DFT results

Calculations on fluorite PtAl2(110) under a thin melt-quenched TiN layer (layer of 45 atoms per nm², mean of 2 samples, 148 Å² surface cell) with DFT (r2SCAN) (remark: a learned potential made the layer) yield an average Al–N bond length between deposited atoms and the substrate of 2.02 Å, an average Al–Ti bond length between deposited atoms and the substrate of 2.96 Å and an average Pt–Ti bond length between deposited atoms and the substrate of 2.96 Å.